{"formula": "Ta2Al", "sg": "P63/mmc, #194", "experiment": "Ta2Al (P42/mnm): formation enthalpy = -34.2 kJ/mol (298 K, Knudsen effusion mass spectrometry)", "xc": "RPA@r²SCAN", "formation energy per atom [eV/atom]": -0.12}
{"formula": "Li2MgGa", "sg": "Fm-3m, #225", "xc": "LDA", "formation energy per atom [eV/atom]": -0.24}
{"formula": "In4TeN3", "sg": "Pm-3m, #221", "xc": "PET-OMAD-S (machine-learned potential)", "formation energy per atom [eV/atom]": 0.83}
{"formula": "PtCu2Al2", "sg": "P3m1, #156", "xc": "GGA-PBEsol", "formation energy per atom [eV/atom]": -0.46}
{"formula": "Ta3Ru", "sg": "Fm-3m, #225", "xc": "OFR2", "remark": "doubtful: it includes the strain energy of another functional's geometry", "formation energy per atom [eV/atom]": -0.21}
{"formula": "Ba2LuVO6", "sg": "Fm-3m, #225", "xc": "GGA-PBEsol", "formation energy per atom [eV/atom]": -3.06}
{"formula": "PtCuAl2", "sg": "Cmme, #67", "xc": "PET-MAD-S 1.6 (machine-learned potential)", "formation energy per atom [eV/atom]": -0.66}
{"formula": "CsAuZnSe2", "sg": "Cmme, #67", "xc": "LDA", "remark": "doubtful: it includes the strain energy of another functional's geometry", "formation energy per atom [eV/atom]": -0.69}
{"formula": "LiK3S2", "sg": "P-4m2, #115", "xc": "GAM", "formation energy per atom [eV/atom]": -0.83}
{"formula": "BaPbGa2Al2Se8", "sg": "P422, #89", "xc": "r²SCAN", "formation energy per atom [eV/atom]": -1.11}
{"formula": "IrAl6Si2", "sg": "P-62m", "xc": "r²SCAN", "formation energy per atom [eV/atom]": -0.27}
{"formula": "In2Ag2SnSb", "sg": "P4mm, #99", "xc": "HSE", "formation energy per atom [eV/atom]": 0.03}
{"formula": "In2Au3P5", "sg": "R3m, #160", "xc": "HSE", "formation energy per atom [eV/atom]": 0.18}
{"formula": "ZrPd6Sb", "sg": "P4/mmm, #123", "xc": "r²SCAN+SOC", "formation energy per atom [eV/atom]": -0.59}
{"formula": "CaRhNiGa2", "sg": "I-4m2, #119", "xc": "AM05", "formation energy per atom [eV/atom]": -0.54}
{"formula": "CsRb2Ir3S6", "sg": "Cm, #8", "xc": "r²SCAN", "formation energy per atom [eV/atom]": -0.84}